DFT results

With transition-state theory on optB88-vdW//r2SCAN+rVV10, we obtain for the reaction HexSH → C6H13S* + H* (by S-H scission; HexSH = hexanethiol) on clean Ru(0001) surface (1.01 nm² periodic slab, gas held at 10 Pa) (remark: r2SCAN+rVV10 missed its lab check on sticking probabilities; a lower path may exist; with estimated vibrations) a log10 of the net turnover frequency in s⁻¹ at 150 °C, neglecting competing reactions of 4.4, a log10 of the net turnover frequency in s⁻¹ at 250 °C, neglecting competing reactions of 4.3, a log10 of the net turnover frequency in s⁻¹ at 350 °C, neglecting competing reactions of 4.3 and a log10 of the net turnover frequency in s⁻¹ at 450 °C, neglecting competing reactions of 4.3.
With harmonic transition-state theory on rev-vdW-DF2, we obtain for the surface reaction CO2_ads → CO_ads + O_ads on NiAl(110), Al/Ni termination (remark: this method missed its lab check on barriers) a log10 k_fwd (s⁻¹) at 200 °C of 6.6, a log10 k_fwd (s⁻¹) at 300 °C of 7.8, a log10 k_fwd (s⁻¹) at 400 °C of 8.7, a 300 °C reverse rate constant per site at unit coverages, log10(k/s⁻¹) of 1.5 and a log10 of the reactive sticking coefficient at 300 °C of -2.5.
With r2SCAN with semicore states, we obtain for an O atom (bonded to 2 In and 2 Zn at 1.91 to 2.30 Å) in amorphous InGaZnO_x (In/Ga/Zn molar ratio 5/1/6) (melt-quench model no. 2, without defects) (remark: such values missed their lab check; a learned potential made the glass) a ¹⁷O quadrupolar coupling constant C_Q of 3.14 MHz.
Calculations on the Os vacancy on Os/Si-terminated CsCl-type OsSi(110) (ideal cut) with RPBE (remark: the same calculation in r2SCAN missed its lab check on pure metals' adatoms; this ideal face wouldn't be stable in equilibrium) yield an energy barrier to migration parallel to [001] of 1.95 eV and a migration energy perpendicular to [001] of 2.94 eV.
Calculations on the reaction Ni(Cp)* → Ni(cyclo[CCHCHCHCH])* + H* on Ni(111) with optB88-vdW//rev-vdW-DF2 (remark: this method puts whole depositions too far uphill) yield a Δ_rE for separately adsorbed species of 0.17 eV.
With optB88-vdW on rev-vdW-DF2 geometries, we obtain for an ordered monolayer of the alkene C12H7F17 (Si-H* + R-CH=CH2 → Si-CH2CH2R*, R = 1H,1H,2H,2H-perfluorodecyl) on hydrogen-terminated silicon (111) surface with a single hydrogen atom on every outermost silicon atom (molecular coverage 3.13 nm⁻², 2 per periodic cell) (remark: this kind of calculation missed its lab check; such changes were mostly too negative) a Φ_coated − Φ_uncoated (step in E_vac at zero band bending) of 0.67 eV.
Calculations on the gas-phase dissociative electron attachment e⁻ + GeEtCl → GeCl + C2H5⁻ with PBE0-D3(BJ)//ωB97X-D3(BJ) (remark: not checked against measurements) yield a thermodynamic threshold (T = 0 K) of 2.86 eV.
With BEEF-vdW on rescaled rev-vdW-DF2 geometries, we obtain for Hf_Si in CoSi(100) (Co/Si-terminated, site depth 0.6 Å) (remark: the same calculation in rev-vdW-DF2 missed its lab check on pure metals; the clean slab may be magnetic) a substitutional formation energy E_form (Hf supplied by solid hafnium, Si removed to solid silicon) of 0.30 eV.
With RPBE-D3//r2SCAN+rVV10, we obtain for MoF6 adsorbed on fluorinated rutile TiO2(110), with 5.2 terminal F and 5.2 bridging F per nm² (coverage 0.87 per nm², intact) (remark: not checked against measurements; depends on the slab's thickness; the surface is metastable, as it has a lower form) an electronic adsorption energy ΔE_ads, exothermic negative of -0.28 eV.
Calculations on an ordered monolayer of the alcohol C4H10O (R-OH → RO* + H*, R = butyl, H* on a surface anion) on bare (0001)-oriented α-Al2O3 substrate with BEEF-vdW on rev-vdW-DF2 geometries (remark: this kind of calculation missed its lab check; at one density or more, protons moved, so the layer isn't quite the equation's product; at one density or more, a surface atom has sunk, which raises the work function, and another form may be as low) yield a surface density that minimises the energy per adsorbed molecule (2.56, 3.41 and 5.11 compared) of 3.41 molecules/nm².
Calculations on tetrakis(dimethylamido)hafnium adsorbed on a full inhibitor layer of 2,2,6,6-tetramethyl-3,5-heptanedione (enol) (bound by Hthd → C11H19O2* + ½ H2; 1.3 per nm²), less one molecule per cell, on clean Cu(111) surface (1.48 nm² periodic slab, gas held at 10 Pa) with transition-state theory on rev-vdW-DF2//r2SCAN+rVV10 (remark: not checked against measurements; with estimated vibrations) yield a base-10 logarithm of the equilibrium fractional coverage of the intact adsorbate at 250 °C, without reactions of -5.4.
With rev-vdW-DF2, we obtain for the reaction Ti(N(CH3)2)2(NH3)Cl* → Ti(N(CH3)2)2(NH3)* + Cl* on N/Ti-terminated TiN(100) (remark: this method missed its lab check) an activation barrier relative to the adsorbed reactant of 0.75 eV.
With DFT-r2SCAN, we obtain for V_O in a-In-Ga-Zn-O (In:Ga:Zn = 1:1:2) (realization no. 6 of the 162-atom cell) (remark: a learned potential made the glass; not checked against measurements) a long-range migration barrier from the lowest-energy site, charge state +2 of 1.21 eV.
Calculations on a C atom (bonded to 2 H, N and C; C-N 1.46 Å, C-C 1.52 Å; one of 3 alike) of intact adsorbed Hf(NEtMe)4 on am-SiO2 with a surface OH concentration of 4.1 per nm² (adsorption density 0.69 nm⁻²) with PBEsol ΔSCF on r2SCAN+rVV10 geometries (remark: its lab check passed, but had no case like this; one small patch, and a learned potential made the glass; the surface is metastable, as it has a lower form; at best metastable, as a reacted form is lower) yield a C 1s BE (vs. E_vac of the adsorbate-free surface, one-point calibration to experiment) of 290.85 eV.
Calculations on the second intermediate in the aqueous cleavage of the Si-N bond of Si(NH2)3-NHSiH3 (a cluster model of silicon nitride) by water (helped by H2PO4⁻) (3 further explicit waters, etchant at 1 mol/L, associative path; at this point: adduct) with B3LYP-D4/C-PCM yield a silicon–nitrogen separation along the bond to the leaving group of 1.737 Å, a new Si–O bond length of 1.729 Å and an angle θ between the newly formed bond and the bond to the leaving group (LG) of 93 °.
With PBE0-D3(BJ)//ωB97X-D3(BJ), we obtain for gaseous GaI3 (name: gallium triiodide) an IP_vert of 9.22 eV.